Task: estimate the hybrid DFT (HSE06) result for Cu on Nb's site in B-Nb2O5 (C2/c) (remark: this charge state isn't settled).
Answer: nearest-neighbour Cu–O distance, charge state +4 1.91 Å and displacement of Cu from the lattice site in charge state +4 0.40 Å

Q: What does hybrid DFT (HSE06) give for Cu(i) in ordered inverse spinel Zn2SnO4 (P4_122)?
A: The nearest-neighbour Cu–O distance, charge state +2 is 1.93 Å and the nearest-neighbour Cu–O distance, charge state +1 is 1.81 Å.